Calculated properties

dissociation of adsorbed Nb(CH3O)2 into adsorbed Nb(CH3O) and CH3O on the Si-terminated NbSi2(10-12) surface by r2SCAN+rVV10//rev-vdW-DF2 (remark: this method puts whole depositions too far uphill) => ΔrE for separately adsorbed species -0.38 eV
surface decomposition of CH3CHCH2* to CH2CHCH2* + H* on the Si termination of NiSi2(111) by optB88-vdW//rev-vdW-DF2 (remark: not checked against measurements) => ΔrE for separately adsorbed species 0.13 eV
surface reaction IrF6(ads) + AlH2(ads) → IrF5(ads) + AlH2F(ads) on Al/Ir-terminated IrAl(110) by r2SCAN+rVV10//rev-vdW-DF2 (remark: this method puts whole depositions too far uphill; the surface itself rearranges; a bond is so stretched that an adsorbate may be little more than its pieces) => ΔrE for separately adsorbed species -3.53 eV
reaction SiCl* → Cl* + Si* on Mo/Si-terminated tetragonal MoSi2(110) by rev-vdW-DF2 (remark: not checked against measurements) => ΔrE for separately adsorbed species -0.42 eV
clean (110) surface of molybdenum, reaction [C5H7O2]* + MoCl5 → Cl* + [C5H7O2]MoCl4* at a full inhibitor layer of acetylacetone (enol) (bound by Hacac → C5H7O2* + ½ H2; 3.3 per nm²), 1.54 nm² periodic slab model by optB88-vdW//r2SCAN+rVV10 (remark: not checked against measurements) => reaction energy to the adsorbed products, relative to the separated reactants -1.53 eV
decomposition of surface-bound CH2NH2 to surface-bound CH2NH and hydrogen adatom on Cu(111) by r2SCAN+rVV10//rev-vdW-DF2 (remark: not checked against measurements) => ΔrE for separately adsorbed species 0.10 eV
decomposition of surface-bound CH3C(C)NH2 to surface-bound CH3C(C)NH and hydrogen adatom on Rh(111) by r2SCAN+rVV10//rev-vdW-DF2 (remark: not checked against measurements; the slab's lower magnetic state isn't used) => ΔrE for separately adsorbed species 0.20 eV
AlH(CH3)Cl* -> AlH(CH3)* + Cl* on γ-TiAl(110) with Al termination by rev-vdW-DF2 (remark: this method puts whole depositions too far uphill) => ΔrE for separately adsorbed species 0.18 eV
otherwise clean silicon (001)-(2×1) surface, reaction SiCl2* → SiCl* + Cl* (decomposition of an adsorbed fragment; the group's Cl moves to a surface Si atom that is bonded to its site) bridging neighbouring atoms of two dimers in one row (Si and Si), 2.36 nm² simulation cell by RPBE//r2SCAN+rVV10 (remark: not checked against measurements; a state with two lone dangling bonds may have a lower, spin-polarized form) => net energy change on reaction, ΔE -0.32 eV
Sc–ligand bond scission on Al/Sc-terminated Al3Sc(111) (Sc(cyclo[C(CH2)CHCHCHCH])* → Sc* + cyclo[C(CH2)CHCHCHCH]*) by RPBE//rev-vdW-DF2 (remark: this method puts whole depositions too far uphill) => ΔrE for separately adsorbed species 1.44 eV
amorphous HfO2 surface bearing 6.7 OH groups per nm², reaction MoO2Cl2 → MoO2Cl* + Cl* at a full inhibitor layer of 3-hexyne (bound by hexyne + H* → C6H11*; 2.5 per nm²), 1.19 nm² periodic slab model by optB88-vdW//r2SCAN+rVV10 (remark: not checked against measurements; one patch of a glass that a learned potential made) => reaction energy to the adsorbed products, relative to the separated reactants -0.69 eV
the reaction AlH(N(CH3)2)2* → Al(N(CH3)2)2* + H* on Al-terminated Al3Ta(110) by optB88-vdW//rev-vdW-DF2 (remark: this method puts whole depositions too far uphill) => ΔrE for separately adsorbed species 0.80 eV